Formula, Symmetry, Case, Functional, Remark, Result
Cl4Si, "I-43m, cubic", external pressure of 1 GPa, rVV10, -, calculated minimum direct band gap 5.346 eV
FePd2Rh, "P4/mmm, tetragonal", up-up-down spin configuration, LDA (VWN), -, magnetic moment 0.3 μ_B/atom
Mn2S4Ti, "Cm, monoclinic", -1.6% biaxial strain parallel to (001), r2SCAN, -, "near-Fermi-level density of states (DOS, window half-width ≈ 0.2 eV) 0.321 states/eV per atom; degree of spin polarisation around EF 44.98 %; largest on-site spin moment 4.285 Bohr magnetons; ΔE vs. the undeformed cell 3.780 meV atom⁻¹; average of the two in-plane principal stresses (tension taken as positive) -1.802 GPa"
NiCo6Ge, P-6m2, -, HISS, "doubtful: the run may have ended in a false, metastable or unconverged electronic or spin state", magnetic moment 1.4 μ_B/atom